{"compound": "tetragonal Nb5Ge3", "method": "DFT (r2SCAN)", "volume [Å³ per atom]": 17}
{"compound": "Zr2Si3S", "space_group": "Cmcm", "method": "DFT (r2SCAN)", "volume [Å³ per atom]": 17}